Simulation summary

## YAlO2S (No. 99), -3.6% biaxial strain parallel to (001), zero out-of-plane strain
PBE0 results
calculated smallest direct gap: 5.608 eV
median photon energy of the optical transitions: 10.33 eV